Calculated properties

- monoclinic CGeSi₂ (space group Cm): PBE+D3 mean atomic volume 15.2 A^3/atom
- triclinic AlGaIn₂N₄ (space group P1), P1 configuration, 67% heteroatomic pairs: GFN1-xTB (tight binding) mean atomic volume 14.9 A^3/atom